Simulation summary

| formula | case | functional | remark | decimal logarithm of the equilibrium constant K at 25 °C |
|---|---|---|---|---|
| the aqueous equilibrium [Sb(OH)4]⁻ + C6H8O7 ⇌ [Sb(C6H4O7)(H2O)2]⁻ + 2 H2O | ligand, in any protonation state: citrate | PBE0-D3(BJ)/SMD//B3LYP-D4 with 12 explicit outer waters | not checked against measurements, and ωB97M-V/SMD's mean absolute error on binding constants is 2.5 log units | 13.2 |